Calculated properties

Nd2PbC (No. 194)
functional: r2SCAN
remark: 4f levels left out
calculated bandgap: 0.00 eV

Na2CuSbCl6 (No. 146)
functional: HSE06
calculated bandgap: 3.65 eV

CuZnSn3P5 (No. 1)
functional: HSE06
calculated bandgap: 1.06 eV

CsMgH3 (No. 166)
functional: HSE06
calculated bandgap: 3.67 eV

KTbCr2O8 (No. 19)
functional: HSE06
remark: 4f levels left out
calculated bandgap: 4.13 eV

LiBaAgS2 (P3m1)
functional: DD-RSH-CAM with spin-orbit coupling
calculated bandgap: 3.41 eV

As2SO6 (No. 18)
functional: r2SCAN+D4
calculated bandgap: 4.91 eV

Ga2Se3 (No. 160)
functional: r2SCAN+rVV10
calculated bandgap: 1.20 eV
measured: Ga2Se3 (phase not stated): band gap 1.9 eV

LiSeH (No. 76)
functional: r2SCAN+rVV10
calculated bandgap: 3.14 eV

YMg3Al5Si3N12 (No. 1)
functional: HSE06
calculated bandgap: 5.05 eV

LiBH4 (No. 216)
functional: HSE06
calculated bandgap: 7.54 eV

CrCoPt2 (No. 123)
functional: PBE
calculated bandgap: 0.00 eV

Bi2(CN2)3 (No. 167)
functional: HSE06
calculated bandgap: 2.87 eV

RbTlCr2O8 (C2/m)
functional: DD-r2SCANH with spin-orbit coupling
calculated bandgap: 4.44 eV

GaZr2(PO4)3 (No. 167)
functional: G0W0 with spin-orbit coupling
calculated bandgap: 7.26 eV

BiPtI (No. 63)
functional: r2SCAN+rVV10
calculated bandgap: 0.00 eV

InCl3 (No. 12)
functional: HSE06
calculated bandgap: 4.92 eV

Cs2AgAlI6 (No. 225)
functional: HSE06
calculated bandgap: 0.81 eV

RuOCl2 (No. 71)
functional: HSE06
calculated bandgap: 2.14 eV

Li2SO4·H2O (No. 4)
functional: HSE06
calculated bandgap: 7.70 eV

Ba3NbSb3O (No. 62)
functional: r2SCAN+rVV10
calculated bandgap: 0.97 eV

GeOs2AsS2 (No. 8)
functional: HSE06
calculated bandgap: 1.07 eV

BHS (No. 160)
functional: r2SCAN+rVV10
calculated bandgap: 4.04 eV

Ac2CoFeO6 (No. 225)
functional: r2SCAN+U
calculated bandgap: 2.43 eV